compound  space group  system  method  remark  change in the work of rigid separation from the pure host value, per hafnium atom [eV]  ideal cleavage strength (rigid separation) [GPa]  relative change in maximum cleavage stress compared with the pristine crystal [%]
rhodium  Fm3̄m, No. 225  brittle cleavage along a (111) sheet of Hf solutes occupying Rh lattice sites, Hf coverage 4.0 atoms nm⁻² or 1 per 4 primitive 1×1 cells, no net cell charge, cleavage through a 2.19 Å interlayer gap  r2SCAN  not checked against measurements; r2SCAN probably overstates the clean faces' magnetism  0.18  33.8  -2.2